| compound | symmetry | case | observed | functional | result |
|---|---|---|---|---|---|
| MgCd4BeS3Te3 | Cm | - | - | AK13 | strong optical absorption onset E_onset at 10 μm⁻¹ 3.490 eV; spectral reflectance at 589 nm 17.48 %; index of refraction n for 589 nm light 2.437; 589 nm extinction coefficient 0.000; index of refraction n for 193 nm light 2.278; 193 nm extinction coefficient 1.502 |
| monoclinic Mg3Cd2BeS3Te3 | Cm, No. 8 | - | - | HSE06 | strong optical absorption onset E_onset at 10 μm⁻¹ 3.928 eV; spectral reflectance at 589 nm 17.42 %; index of refraction n for 589 nm light 2.433; 589 nm extinction coefficient 0.000; index of refraction n for 193 nm light 2.401; 193 nm extinction coefficient 1.890 |
| zinc-blende BP | F-43m | - | refractive index 3.1 (zincblende, visible range) | HSE06 | strong optical absorption onset E_onset at 10 μm⁻¹ 4.393 eV; spectral reflectance at 589 nm 23.72 %; index of refraction n for 589 nm light 2.899; 589 nm extinction coefficient 0.000; index of refraction n for 193 nm light 4.707; 193 nm extinction coefficient 1.230 |
| As2SSe2 | C2/m | - | As2SSe2 (amorphous): refractive index 2.7 (at 1550 nm) | r²SCAN+D3(BJ) | strong optical absorption onset E_onset at 10 μm⁻¹ 1.198 eV; spectral reflectance at 589 nm 56.88 %; index of refraction n for 589 nm light 5.393; 589 nm extinction coefficient 3.026; index of refraction n for 193 nm light 0.617; 193 nm extinction coefficient 1.532 |
| triclinic AgLiCdSiSe2S2 | P1, No. 1 | - | - | mBJ | strong optical absorption onset E_onset at 10 μm⁻¹ 3.645 eV; spectral reflectance at 589 nm 16.33 %; index of refraction n for 589 nm light 2.356; 589 nm extinction coefficient 0.000; index of refraction n for 193 nm light 2.215; 193 nm extinction coefficient 1.231 |
| orthorhombic Sr2Te5Se | Cmm2, No. 35 | - | - | r²SCAN+rVV10 | strong optical absorption onset E_onset at 10 μm⁻¹ 1.643 eV; spectral reflectance at 589 nm 44.31 %; index of refraction n for 589 nm light 4.436; 589 nm extinction coefficient 1.520; index of refraction n for 193 nm light 1.491; 193 nm extinction coefficient 1.854 |
| ZrTeSe4 | P2/m | Hf substituting for Zr, 1 in 4 | - | r²SCAN+D3(BJ) | strong optical absorption onset E_onset at 10 μm⁻¹ 1.411 eV; spectral reflectance at 589 nm 45.53 %; index of refraction n for 589 nm light 3.598; 193 nm extinction coefficient 1.701 |
| cubic ZrFe2Sn | Fm-3m, No. 225 | - | - | mBEEF | strong optical absorption onset E_onset at 10 μm⁻¹ 1.390 eV; spectral reflectance at 589 nm 57.73 %; index of refraction n for 589 nm light 5.362; 589 nm extinction coefficient 3.204; index of refraction n for 193 nm light 1.886; 193 nm extinction coefficient 2.341 |
| rhombohedral Sb4SiSe7S | R3m, No. 160 | - | - | r²SCAN | strong optical absorption onset E_onset at 10 μm⁻¹ 1.724 eV; spectral reflectance at 589 nm 40.61 %; index of refraction n for 589 nm light 4.376; 589 nm extinction coefficient 0.755; index of refraction n for 193 nm light 1.215; 193 nm extinction coefficient 1.791 |
| monoclinic PbCdSnSe3 | C2, No. 5 | - | - | LAK | strong optical absorption onset E_onset at 10 μm⁻¹ 1.571 eV; spectral reflectance at 589 nm 46.54 %; index of refraction n for 589 nm light 4.899; 589 nm extinction coefficient 1.362; index of refraction n for 193 nm light 1.202; 193 nm extinction coefficient 1.636 |
| triclinic In4Hf2SnO12 | P1, No. 1 | - | - | r²SCAN | strong optical absorption onset E_onset at 10 μm⁻¹ 4.254 eV; spectral reflectance at 589 nm 12.86 %; index of refraction n for 589 nm light 2.118; 589 nm extinction coefficient 0.000; index of refraction n for 193 nm light 2.347; 193 nm extinction coefficient 0.742 |
| triclinic In4Hf3O12 | P1, No. 1 | - | - | MVS | strong optical absorption onset E_onset at 10 μm⁻¹ 5.023 eV; spectral reflectance at 589 nm 11.54 %; index of refraction n for 589 nm light 2.029; 589 nm extinction coefficient 0.000; index of refraction n for 193 nm light 2.471; 193 nm extinction coefficient 0.641 |